Calculated properties

When CoOF (No. 29) is calculated with r2SCAN+rVV10, the ρ is 5.13 g/cm^3, the energy above the lowest-energy combination of other phases is 52 meV/atom and the E_coh is 4.60 eV per atom.

When Na₃MgNbO₅ (No. 2) is calculated with r2SCAN, the ρ is 3.91 g/cm^3.

We ran r2SCAN+rVV10 on Rb2SiF6 (Fm-3m) and found that its ρ is 3.64 g/cm^3 and its E_coh is 4.77 eV per atom. In experiments on it, the density is 3.332 g/cm³.

When Li4ZnFe3O8 (R-3m) is calculated with r2SCAN, the ρ is 4.50 g/cm^3, the E_coh is 4.59 eV per atom and the N(E_F) is 0.31 per eV per atom.

When Ag₂MgO₄ (No. 2) is calculated with r2SCAN, the ρ is 5.73 g/cm^3, the energy above the lowest-energy combination of other phases is 161 meV/atom and the E_coh is 3.47 eV per atom.

We ran r2SCAN+rVV10 on LiTl3Br6 (Fm-3m) and found that its ρ is 6.00 g/cm^3, its energy above the lowest-energy combination of other phases is 44 meV/atom and its E_coh is 2.68 eV per atom.

We ran r2SCAN on CaCoC (No. 131) (spin polarisation off) and found that its ρ is 3.94 g/cm^3, its E_coh is 4.60 eV per atom and its N(E_F) is 0.94 per eV per atom.

We ran PBEsol on MgCu4Sn-type LuMgNi₄ and found that its ρ is 8.99 g/cm^3 and its N(E_F) is 0.76 per eV per atom.

We ran r2SCAN+rVV10 on BaBe(OH)₄ (No. 100) and found that its ρ is 3.70 g/cm^3, its energy above the lowest-energy combination of other phases is 29 meV/atom and its E_coh is 4.59 eV per atom.

We ran PBE on Yb₂ScTaO₆ (No. 14) and found that its ρ is 8.88 g/cm^3, its energy above the lowest-energy combination of other phases is -54 meV/atom and its E_coh is 6.59 eV per atom.

When PaAs₂ (No. 129) is calculated with PBEsol, the ρ is 10.01 g/cm^3 and the N(E_F) is 0.59 per eV per atom.

We ran r2SCAN+rVV10 on ordered Ge₀.₅Si₀.₅HCl₃ (No. 8) and found that its ρ is 1.98 g/cm^3 and its E_coh is 3.15 eV per atom.

We ran r2SCAN on CaCeGa₄ (No. 191) and found that its ρ is 5.55 g/cm^3, its energy above the lowest-energy combination of other phases is -2 meV/atom, its E_coh is 3.57 eV per atom and its N(E_F) is 0.45 per eV per atom.

When KBiO₂ (No. 43) is calculated with r2SCAN+rVV10, the ρ is 6.40 g/cm^3, the energy above the lowest-energy combination of other phases is 41 meV/atom and the E_coh is 3.79 eV per atom.

When Ca₂Mn₃O₈ (No. 12) is calculated with r2SCAN, the ρ is 4.16 g/cm^3, the energy above the lowest-energy combination of other phases is -44 meV/atom and the E_coh is 5.34 eV per atom.

When KFe₂O₄ (No. 2) is calculated with r2SCAN+U+rVV10, the ρ is 3.75 g/cm^3 and the energy above the lowest-energy combination of other phases is 64 meV/atom.